CsRb4AgO2Te [P4/mmm] | PBEsol (remark: doubtful) | orientationally averaged effective hole mass (harmonic average): 2.011 mₑ
tetragonal Rb₂Sc₂F₄Br₃Cl [I4mm], under biaxial strain of -4.5% in the (001) plane | LDA | cell volume per atom: 21.7 Å³/atom
tetragonal TaMo₂ [P4/nmm] | PBEsol | bulk resistivity at room temperature: 4.9 μΩ cm
cubic Rh₂As [Fm-3m] | r2SCAN | average DOS within approximately ±0.2 eV of the Fermi level: 0.344 states/eV per atom | average Fermi velocity: 8.140 10⁵ m/s | direction-averaged ωp: 6.300 eV | direction-averaged ρλ: 10.37 10⁻¹⁶ Ω m²
NaMg2InSe3S [Cm] | PET-OMAD-S (machine-learned potential) | GH: 11.10 GPa | aggregate Young's modulus Y (VRH): 30.46 GPa | ω_max(Γ) of the simulation cell: 317.2 cm-1 | excess enthalpy over a mechanical mixture of I-42m NaMg₂InSe₄ and I-42m NaMg₂InS₄: 1.447 meV per atom | Poisson's ratio (Hill): 0.373 | polycrystalline P-wave velocity: 3.961 km s⁻¹
ZrCuAg [P4/nmm] | r2SCAN | average DOS within approximately ±0.2 eV of the Fermi level: 0.484 states/eV per atom | direction-averaged ωp: 3.993 eV | bare in-plane plasma frequency ωp,ab: 4.087 eV | free-carrier plasma energy in the c direction: 3.797 eV | direction-averaged ρλ: 15.21 10⁻¹⁶ Ω m² | in-plane ρ0 × λ (⊥ c): 14.68 10⁻¹⁶ Ω m²
orthorhombic ordered Si₀.₅Ge₀.₅ [Pmna] | PBEsol | cell volume per atom: 21.3 Å³/atom
rhombohedral CrCuSi₂Te₆ [R3] | PBEsol+DMFT | largest paramagnetic-state d-shell local moment at long times: 3.400 μB | maximum instantaneous local moment of a d shell: 3.610 μB